compound, space group, case, theory, remark, result
alpha-quartz silicon dioxide, "P3221, trigonal", "C replacing O, charge 0, spin 1, about C1 symmetry, nucleus: O with 2 Si at 1.61 Å, 3.3 Å from the atom with the most spin", r2SCAN on HSE06 geometries, -, ¹⁷O quadrupolar coupling constant CQ -5.19 MHz; integrated spin magnetization in the atom's Voronoi volume 0.013 electrons
cubic yttrium(III) oxide, "Ia-3, cubic", "H interstitial defect, charge 0, spin 1/2, about C3 symmetry, nucleus: O with 4 Y at 2.26 to 2.32 Å and 1 H at 2.51 Å, 2.51 Å from the atom with the most spin, mean of 3 alike", r2SCAN on HSE06 geometries, this charge is never the stable one, ¹⁷O quadrupolar coupling constant CQ -1.04 MHz; integrated spin magnetization in the atom's Voronoi volume 0.052 electrons
monoclinic hafnium dioxide, -, "P replacing O, charge 0, spin 1/2, on the O site with 3 Hf at a mean 2.08 Å, about C1 symmetry, nucleus: O with 3 Hf at 2.02 to 2.25 Å, 2.63 Å from the atom with the most spin", r2SCAN on HSE06 geometries, this charge is never the stable one, ¹⁷O quadrupolar coupling constant CQ 0.59 MHz; integrated spin magnetization in the atom's Voronoi volume 0.064 electrons
rutile stannic oxide, "P42/mnm, tetragonal", "Fe replacing Sn, charge 0, spin 2, about D2h symmetry, nucleus: O with 2 Sn at 2.03 to 2.04 Å and 1 Fe at 2.06 Å, 2.06 Å from the atom with the most spin, mean of 2 alike", r2SCAN on HSE06 geometries, -, ¹⁷O quadrupolar coupling constant CQ 5.96 MHz; integrated spin magnetization in the atom's Voronoi volume 0.117 electrons
bixbyite indium sesquioxide, -, "Na replacing In, charge -1, spin 1/2, on the In site with 6 O at a mean 2.18 Å, about C1 symmetry, nucleus: O with 3 In at 2.16 to 2.40 Å and 1 Na at 2.48 Å, with the most spin", r2SCAN on HSE06 geometries, this charge is never the stable one, ¹⁷O quadrupolar coupling constant CQ -11.8 MHz; integrated spin magnetization in the atom's Voronoi volume 0.712 electrons
corundum (aluminium oxide), -, "Al monovacancy, charge -2, spin 1/2, about C1 symmetry, nucleus: O with 4 Al at 1.86 to 2.04 Å, 2.5 Å from the atom with the most spin", DD-PBE0 on HSE06 geometries, "the sign means little, as η is near 1", ¹⁷O quadrupolar coupling constant CQ -1.05 MHz
wurtzite zinc(II) oxide, -, "vacancy–N complex (V_Zn–N_O), charge +1, spin 1, about C1 symmetry, nucleus: O with 4 Zn at 1.93 to 2.00 Å, 3.18 Å from the atom with the most spin", r2SCAN on HSE06 geometries, -, ¹⁷O quadrupolar coupling constant CQ -0.59 MHz; integrated spin magnetization in the atom's Voronoi volume 0.018 electrons
monoclinic ZrO2, P21/c, "N on O's site next to interstitial H, charge +1, spin 1/2, on the O site with 3 Zr at a mean 2.09 Å, about C1 symmetry, nucleus: O with 4 Zr at 2.17 to 2.32 Å and 1 H at 2.31 Å, 2.79 Å from the atom with the most spin", r2SCAN on HSE06 geometries, this charge is never the stable one, ¹⁷O quadrupolar coupling constant CQ -0.67 MHz; integrated spin magnetization in the atom's Voronoi volume 0.009 electrons
rutile germanium oxide, -, "Ge monovacancy, charge -1, spin 1/2, about Cs symmetry, nucleus: O with 2 Ge at 1.76 to 1.77 Å, 2.24 Å from the atom with the most spin, mean of 2 alike", r2SCAN on HSE06 geometries, the state is in doubt, ¹⁷O quadrupolar coupling constant CQ -6.66 MHz; integrated spin magnetization in the atom's Voronoi volume 0.055 electrons
tetragonal strontium titanium oxide, "I4/mcm, tetragonal", "Ti monovacancy, charge -1, spin 1/2, about C1 symmetry, nucleus: O with 1 O at 1.32 Å, 1 Ti at 2.39 Å and 4 Sr at 2.74 to 2.84 Å, 1.32 Å from the atom with the most spin", r2SCAN on HSE06 geometries, "this charge is never the stable one; the state is in doubt; some of the distortion may be the host's own; the sign means little, as η is near 1", ¹⁷O quadrupolar coupling constant CQ 14.5 MHz
β-Ga2O3, C2/m, "C on O's site, charge +1, spin 1/2, on the O site with 3 Ga at a mean 1.87 Å, about Cs symmetry, nucleus: O with 4 Ga at 1.91 to 2.07 Å, 2.73 Å from the atom with the most spin, mean of 2 alike", r2SCAN on HSE06 geometries, this charge is never the stable one, ¹⁷O quadrupolar coupling constant CQ -1.73 MHz; integrated spin magnetization in the atom's Voronoi volume 0.030 electrons
InGaZnO4, P2/m, "Ga on Zn's site next to Zn on Ga's site, Ga and Zn ordered in rows, charge +1, spin 1/2, about C1 symmetry, nucleus: O with 1 Ga at 1.95 Å and 2 Zn at 2.04 to 2.07 Å, with the most spin", r2SCAN on HSE06 geometries, -, ¹⁷O quadrupolar coupling constant CQ -6.41 MHz; integrated spin magnetization in the atom's Voronoi volume 0.498 electrons
sinoite (disilicon dinitride oxide), -, "Cu replacing Si, charge -1, spin 1, about C1 symmetry, nucleus: O with 1 Si at 1.59 Å and 1 Cu at 1.82 Å, 1.82 Å from the atom with the most spin", r2SCAN on HSE06 geometries, -, ¹⁷O quadrupolar coupling constant CQ -3.20 MHz; integrated spin magnetization in the atom's Voronoi volume 0.135 electrons
rock-salt magnesia, -, "Mg monovacancy, charge +1, spin 3/2, about C2v symmetry, nucleus: O with 5 Mg at 2.05 to 2.09 Å, 3.03 Å from the atom with the most spin, mean of 2 alike", r2SCAN on HSE06 geometries, "HSE06, which gave the structure, may spread the hole too far", ¹⁷O quadrupolar coupling constant CQ -2.13 MHz; integrated spin magnetization in the atom's Voronoi volume 0.201 electrons
ordered Hf0.5Zr0.5O2, "Pc, monoclinic", "Cu replacing Hf, polar orthorhombic phase, Hf and Zr in alternate (001) planes, charge -2, spin 1/2, about C1 symmetry, nucleus: O with 1 Cu at 2.11 Å, 2 Zr at 2.13 to 2.23 Å and 1 Hf at 2.21 Å, 2.11 Å from the atom with the most spin", r2SCAN on HSE06 geometries, -, ¹⁷O quadrupolar coupling constant CQ 1.30 MHz; integrated spin magnetization in the atom's Voronoi volume 0.061 electrons